First-principles data

r2SCAN meta-GGA run on amorphous phase of In-Ga-Zn-O with 2:1:1 cation stoichiometry, In atom (bonded to 5 O at 2.06 to 2.25 Å), quenched structure 2, no defects (remark: such values missed their lab check, which had only other elements; a learned potential made the glass; the sign means little, as η is near 1) finished: C_Q(¹¹⁵In) = -290 MHz, quadrupole asymmetry parameter η = 0.94
HSE06 on r2SCAN geometries run on InGaZnO₄ quenched into the amorphous state at 270 K ps⁻¹, In atom (bonded to 5 O; 3.94 Å from the defect) at an O vacancy holding two H (charge 0; as two H on metals; the missing O was bonded to 2 In and 2 Zn; nearest metals Zn at 1.8 Å, Zn at 2.0 Å, In at 2.2 Å, Ga at 3.4 Å and Ga at 3.5 Å) (remark: such values missed their lab check, which had only other elements; a learned potential made the glass; includes a lasting rearrangement of the glass) finished: C_Q(¹¹⁵In) = 351 MHz